Calculated properties

Formula; Symmetry; Case; Theory; Remark; Result
orthorhombic Mg1 Pt1 Zn1; Imma; -; LDA; -; electronic DOS in a window of about ±0.2 eV centered on the Fermi energy 0.309 states/eV per atom
orthorhombic Hf2 Mo1 Si4 Ti1; Pmmm; -; TPSS; -; electronic DOS in a window of about ±0.2 eV centered on the Fermi energy 0.586 states/eV per atom
trigonal Sn2 Te6 Ti1; P-3m1; -; LDA; -; electronic DOS in a window of about ±0.2 eV centered on the Fermi energy 0.585 states/eV per atom
Zr2NO; R-3m; -; GGA-PBE; -; "electronic DOS in a window of about ±0.2 eV centered on the Fermi energy 0.387 states/eV per atom; mean magnitude of the group velocity on the Fermi surface 7.109 10⁵ m/s"
hexagonal Ni1 Pd1; P-6m2; biaxially strained by +1.5% in the (10-10) plane, cell otherwise fixed; AM05; -; "electronic DOS in a window of about ±0.2 eV centered on the Fermi energy 2.009 states/eV per atom; mean magnitude of the group velocity on the Fermi surface 2.008 10⁵ m/s; spin polarisation of the electronic states near the Fermi level -81.82 %; maximum local spin moment 0.829 μ_B; strain energy per atom 7.748 meV per atom; direction-averaged in-plane stress σip (positive for tension) 6.344 GPa"
orthorhombic Ta1 W2; Fmmm; -2.4% (001) biaxial strain; GGA-PBE; -; "electronic DOS in a window of about ±0.2 eV centered on the Fermi energy 0.449 states/eV per atom; mean magnitude of the group velocity on the Fermi surface 7.593 10⁵ m/s; strain energy per atom 26.65 meV per atom; direction-averaged in-plane stress σip (positive for tension) -11.13 GPa"
Se1 Sn1 Te1; -; 2D form; revPBE; -; electronic DOS in a window of about ±0.2 eV centered on the Fermi energy 0.349 states/eV per atom
tetragonal Cu1 O4 Sn3; P4mm; -; PBE+D3(BJ); -; electronic DOS in a window of about ±0.2 eV centered on the Fermi energy 0.214 states/eV per atom
orthorhombic In1 Pd1 Sn1; Amm2; -; GGA-PBEsol; doubtful; electronic DOS in a window of about ±0.2 eV centered on the Fermi energy 0.460 states/eV per atom
Ca2TiMoO6; P4/mmm; -; GGA-PBEsol; -; electronic DOS in a window of about ±0.2 eV centered on the Fermi energy 0.239 states/eV per atom
Ag; Fm-3m; -; GGA-PBEsol; -; "electronic DOS in a window of about ±0.2 eV centered on the Fermi energy 0.276 states/eV per atom; mean magnitude of the group velocity on the Fermi surface 13.86 10⁵ m/s"
cubic WS₃ (tungsten trisulfide); Pm-3m; -; r²SCAN; -; "electronic DOS in a window of about ±0.2 eV centered on the Fermi energy 0.610 states/eV per atom; mean magnitude of the group velocity on the Fermi surface 5.369 10⁵ m/s; Hill shear modulus 43.71 GPa; E_VRH 114.7 GPa; single-crystal elastic constant C11 228.9 GPa; single-crystal elastic constant C12 38.00 GPa"